We ran optB88-vdW//r2SCAN+rVV10 on dicobalt hexacarbonyl tert-butylacetylene adsorbed on a full inhibitor layer of butanethiol (bound by BuSH → C4H9S* + ½ H2; 5.6 per nm²) on TiN(100) (clean surface) (slab cell with a surface area of 1.78 nm²) (remark: not checked against measurements; its electronic state is in doubt; the reference layer relaxed to a lower form) and found that its molecular adsorption energy (negative if bound) is -0.80 eV. When the reaction O-H* + MoCl5 → O-MoCl4* + HCl at a full inhibitor layer of aniline (bound by aniline + OH* → C6H6N* + H2O; 3.3 per nm²), less one molecule per cell, on hexagonal-phase La2O3(0001) hydroxylated to 10.0 OH groups/nm² (cell footprint 1.20 nm², gas pressure set to 10 Pa) is calculated with transition-state theory on r2SCAN+rVV10 (remark: not checked against measurements; from a constrained structure, not a true saddle; other bonds change too; the adsorbed precursor is ionized, so this holds only at about one per cell; the slab has a lower form; the surface has many forms, and lower ones may exist; the true top may be higher; with estimated vibrations), the log10 of the net rate per site in s⁻¹, ignoring competing reactions (250 °C) is 4.1, the log10 of the net rate per site in s⁻¹, ignoring competing reactions (400 °C) is 4.1 and the log10 of the net rate per site in s⁻¹, ignoring competing reactions (550 °C) is 4.0. We ran transition-state theory on rev-vdW-DF2//r2SCAN+rVV10 on MoOCl4 adsorbed on TiC(100) (clean surface) (cell footprint 1.21 nm², gas pressure set to 10 Pa) (remark: not checked against measurements) and found that its log10 of the equilibrium fractional coverage by the intact molecule, ignoring reactions (250 °C) is 0.0. We ran transition-state theory on HSE06-D3(BJ)//r2SCAN+rVV10 on tetrakis(dimethylamido)hafnium adsorbed on a full inhibitor layer of (3-aminopropyl)triethoxysilane (bound by APTES + H* → SiC7H18NO2* + C2H6O; 1.7 per nm²), less one molecule per cell, on non-crystalline HfO2 with 6.7 surface OH groups per square nanometer (cell footprint 1.19 nm², gas pressure set to 10 Pa) (remark: not checked against measurements; one patch of a glass that a learned potential made; the reference layer relaxed to a lower form; with estimated vibrations) and found that its log10 of the equilibrium fractional coverage by the intact molecule, ignoring reactions (250 °C) is -3.9. When H2 adsorbed on β-Si3N4(0001) with 6.0 OH and 6.0 NH per nm², carrying the product of O-H* + Ru(PhEt)(Et-chd) → O-Ru(PhEt)(Et-chd·H)* (cell footprint 1.50 nm², gas pressure set to 10 Pa) is calculated with transition-state theory on ωB97M-V//r2SCAN+rVV10 (remark: not checked against measurements; the slab has a lower form), the log10 of the equilibrium fractional coverage by the intact molecule, ignoring reactions (250 °C) is -7.6. We ran optB88-vdW//r2SCAN+rVV10 on the reaction Ru(acac)3 → Ru(acac)2* + acac* (Ru(acac)3 = tris(acetylacetonato)ruthenium) at a full inhibitor layer of (dimethylamino)trimethylsilane (bound by SiMe3(NMe2) → SiC5H14N* + ½ H2; 1.9 per nm²) on bare Ru(0001) (1.57 nm² cell) (remark: not checked against measurements; from a constrained structure, not a true saddle; the inhibitors move aside, over an unknown barrier) and found that its transition-state energy (relative to the separated reactants) is 2.84 eV, its activation barrier (from the adsorbed state) is 4.05 eV and its shift of the transition-state energy by the inhibitor (inhibited less uninhibited surface, each at its best site) is 5.75 eV. We ran transition-state theory on ωB97M-V//r2SCAN+rVV10 on the reaction [C4H12NSi]* + RuCpEt(CO)2 → [C4H12NSi]Ru(C5H5)Et(CO)* + CO (RuCpEt(CO)2 = dicarbonyl(cyclopentadienyl)(ethyl)ruthenium) at a full inhibitor layer of bis(dimethylamino)dimethylsilane (bound by SiMe2(NMe2)2 + H* → SiC4H12N* + C2H7N; 2.1 per nm²) on amorphous SiO2 with 4.1 OH per nm² (1.45 nm² cell, gas at 10 Pa) (remark: not checked against measurements; from a constrained structure, not a true saddle; one patch of a glass that a learned potential made; the slab has a lower form; with estimated vibrations) and found that its log10 of the rate constant of the reaction from the adsorbed state in s⁻¹ (250 °C) is -10.6. We ran r2SCAN+rVV10 on the reaction MoO2Br* + H2 → MoHO2* + HBr on disordered RuO2 layer on Ru(0001), with 3.8 OH per nm² (a model of ruthenium's native oxide), carrying the product of O-H* + MoO2Br2 → O-MoO2Br* + HBr (slab cell with a surface area of 1.57 nm²) (remark: not checked against measurements; one patch of a glass that a learned potential made) and found that its activation barrier (from the adsorbed state) is 1.42 eV, its transition-state energy (relative to the separated reactants) is 1.32 eV, its reaction energy (from the separated reactants to the adsorbed products) is 1.06 eV, its reaction energy (from the separated reactants to the separated products) is 1.42 eV and its desorption energy of the gaseous product is 0.37 eV. When the reaction [C8H17O3P]H* + RuO4 → [C8H17O3P]RuO3(OH)* at a full inhibitor layer of octylphosphonic acid (bound by OctPO3H2 → PC8H18O3* + ½ H2; 5.4 per nm²), less one molecule per cell, on clean (111) facet of Cu (cell footprint 1.48 nm², gas pressure set to 10 Pa) is calculated with transition-state theory on r2SCAN+rVV10 (remark: not checked against measurements; from a constrained structure, not a true saddle; the rate leaves out the wait in a deeper state, so may be far too fast; the reference layer relaxed to a lower form; the top may be a constrained point on the way into the layer; with estimated vibrations), the log10 of the net rate per site in s⁻¹, ignoring competing reactions (150 °C) is 2.7, the log10 of the net rate per site in s⁻¹, ignoring competing reactions (250 °C) is 2.3 and the log10 of the net rate per site in s⁻¹, ignoring competing reactions (350 °C) is 2.0. We ran transition-state theory on optB88-vdW//r2SCAN+rVV10 on H2O adsorbed on a full inhibitor layer of bis(dimethylamino)dimethylsilane (bound by SiMe2(NMe2)2 → SiC6H17N2* + ½ H2; 1.2 per nm²) on clean (111) facet of Pt (cell footprint 1.67 nm², gas pressure set to 10 Pa) (remark: r2SCAN+rVV10 missed its lab check on layers' densities and losses) and found that its log10 of the equilibrium fractional coverage by the intact molecule, ignoring reactions (250 °C) is -5.4. We ran r2SCAN+rVV10 on the reaction [C6H5N]H* + CoCp(CO)2 → [C6H5N]Co(CO)2* + CpH (CoCp(CO)2 = dicarbonyl(cyclopentadienyl)cobalt) at a full inhibitor layer of aniline (bound by aniline → C6H6N* + ½ H2; 2.0 per nm²) on clean (0001) facet of Co (slab cell with a surface area of 1.47 nm²) and found that its reacting H-C distance at the transition state is 1.39 Å, its reacting Co-N distance at the transition state is 2.01 Å, its reacting N-H distance at the transition state is 1.35 Å, its reacting Co-C distance at the transition state (shortest of 5) is 2.67 Å and its reacting Co-C distance at the transition state (longest of 5) is 3.85 Å. When tetrakis(dimethylamido)hafnium adsorbed on a full inhibitor layer of aniline (bound by aniline → aniline*; 1.3 per nm²), less one molecule per cell, on bare Ir(111) (1.59 nm² cell) is calculated with r2SCAN+rVV10 (remark: not checked against measurements), the molecular adsorption energy (negative if bound) is -3.29 eV. When the reaction [C6H6N]* + HfCl4 → Cl* + [C6H6N]HfCl3* at a full inhibitor layer of aniline (bound by aniline → C6H6N* + ½ H2; 2.7 per nm²) on clean (110) facet of W (slab cell with a surface area of 1.48 nm²) is calculated with r2SCAN+rVV10 (remark: not checked against measurements; from a constrained structure, not a true saddle), the transition-state energy (relative to the separated reactants) is -0.84 eV. We ran r2SCAN+rVV10 on H2 adsorbed on hydroxylated monoclinic ZrO2(-111), with 4.5 bridging OH per nm², carrying the product of O-H* + Mo(MeCp)(CO)2(NO) → O-Mo(CO)2(NO)* + MeCpH (slab cell with a surface area of 1.33 nm²) (remark: the reference surface relaxed to a lower form) and found that its shortest distance from the molecule's H to the surface's H is 2.44 Å and its net Bader charge of the adsorbed molecule is 0.00 e. We ran transition-state theory on r2SCAN+rVV10 on the reaction MoO2Br* + H2 → MoHO2* + HBr on amorphous Al2O3 with 7.2 OH nm⁻² after the reaction O-H* + MoO2Br2 → O-MoO2Br* + HBr (cell footprint 1.11 nm², gas pressure set to 10 Pa) (remark: not checked against measurements; one patch of a glass that a learned potential made; the slab has a lower form) and found that its log10 of the rate constant of desorption of the gaseous product in s⁻¹ (250 °C) is 12.0 and its log10 of the reaction probability per collision (250 °C) is -17.7. We ran HSE06-D3(BJ)//r2SCAN+rVV10 on the reaction Ru(chd)(CO)2* + H2 → Ru(chd)(CO)(H2)* + CO on amorphous MoO3 with 4.1 OH per nm² (a model of molybdenum's native oxide), carrying the product of Ru(chd)(CO)3 → Ru(chd)(CO)2* + CO (1.46 nm² cell) (remark: not checked against measurements; an approximate top, which may be no true saddle; its electronic state is in doubt; one patch of a glass that a learned potential made; the precursor's own reaction is doubtful) and found that its activation barrier (from the adsorbed state) is 1.32 eV and its transition-state energy (relative to the separated reactants) is 1.22 eV. When the reaction aniline → NHPh* + H* (by N-H scission, with the H going to the surface's N) on bare cubic TaN(100), distorted (1.54 nm² cell) is calculated with rev-vdW-DF2//r2SCAN+rVV10 (remark: not checked against measurements; a structure isn't fully relaxed; its electronic state is in doubt; the ideal slab's distortion is peculiar to this cell), the reaction energy (from the separated reactants to the adsorbed products, with the surface annealed) is -1.63 eV. When tricarbonyl(trimethylenemethane)ruthenium adsorbed on Si(100)-(2×1), with one NH2 and one H on each dimer, and every NH2 on the same side of the row (1.18 nm² cell) is calculated with r2SCAN+rVV10, the shortest distance from the molecule's O to the surface's H is 2.29 Å. When the reaction C4H10N* + H2 → BuNH2 + H* at a full inhibitor layer of butylamine (bound by BuNH2 → C4H10N* + ½ H2; 5.9 per nm²) on clean (110) facet of Mo (cell footprint 1.54 nm², gas pressure set to 10 Pa) is calculated with transition-state theory on rev-vdW-DF2//r2SCAN+rVV10 (remark: r2SCAN+rVV10 missed its lab check on layers' densities and losses; a barrierless path may exist; a higher saddle may lie on the way; the loss may only thin the layer), the log10 of the net rate per site in s⁻¹, ignoring competing reactions (150 °C) is -6.6, the log10 of the net rate per site in s⁻¹, ignoring competing reactions (250 °C) is -2.0, the log10 of the net rate per site in s⁻¹, ignoring competing reactions (350 °C) is 0.0 and the log10 of the net rate per site in s⁻¹, ignoring competing reactions (450 °C) is 0.5. We ran rev-vdW-DF2//r2SCAN+rVV10 on MoO2Cl2 adsorbed on a full inhibitor layer of (dimethylamino)trimethylsilane (bound by SiMe3(NMe2) + H* → SiC3H9* + C2H7N; 3.3 per nm²) on Si0.5Ge0.5(100) surface in which each Si–Ge dimer has OH on Si and H on Ge, with the OH alternating between the two sides of the row (slab cell with a surface area of 1.22 nm²) (remark: not checked against measurements; one random arrangement of the alloy) and found that its molecular adsorption energy (negative if bound) is -0.36 eV. When H2 adsorbed on amorphous WO3 with 4.1 OH per nm² (a model of tungsten's native oxide), carrying the product of O-H* + RuCpEt(CO)2 → O-Ru(C5H5)(CO)2* + C2H6 (1.46 nm² cell, gas at 10 Pa) is calculated with transition-state theory on HSE06-D3(BJ)//r2SCAN+rVV10 (remark: not checked against measurements; one patch of a glass that a learned potential made; the precursor's own reaction is doubtful), the log10 of the equilibrium fractional coverage by the intact molecule, ignoring reactions (250 °C) is -8.0. When the reaction O-[C3H9Si]* + HfCl4 → O-HfCl3* + [C3H9Si]Cl at a full inhibitor layer of (dimethylamino)trimethylsilane (bound by SiMe3(NMe2) + H* → SiC3H9* + C2H7N; 2.8 per nm²) on hydroxylated (0001) face of hexagonal wurtzite ZnO with OH in bridging positions at 5.6 groups per nm² (cell footprint 1.44 nm², gas pressure set to 10 Pa) is calculated with transition-state theory on HSE06-D3(BJ)//r2SCAN+rVV10 (remark: not checked against measurements; from a constrained structure, not a true saddle; the polar slab has an unscreened field; the top may be a constrained point on the way into the layer; with estimated vibrations), the Arrhenius activation energy of the reaction from the adsorbed state (250 °C) is 0.50 eV, the log10 of the rate constant of the reaction from the adsorbed state in s⁻¹ (250 °C) is 7.3 and the log10 of the reaction probability per collision (250 °C) is -6.1. We ran optB88-vdW//r2SCAN+rVV10 on an inhibitor layer of (dimethylamino)trimethylsilane (bound by SiMe3(NMe2) → SiC4H12N* + CH3*) on bare WC(0001), W termination (slab cell with a surface area of 0.88 nm²) (remark: r2SCAN+rVV10 missed its lab check on layers' densities and losses; another form of the layer is likelier; sensitive to the site; this form may be reached only by further steps) and found that its reaction energy per added molecule (from 0 to 1.1 per nm²) is -2.98 eV. We ran r2SCAN+rVV10 on the reaction C5H14NSi* → CH3* + C4H11NSi* at a full inhibitor layer of (dimethylamino)trimethylsilane (bound by SiMe3(NMe2) → SiC5H14N* + H*; 2.7 per nm²) on clean CoSi2(111) terminated by a Si-Co-Si trilayer (slab cell with a surface area of 1.10 nm²) (remark: this method missed its lab check on layers' densities and losses) and found that its activation barrier is 2.49 eV.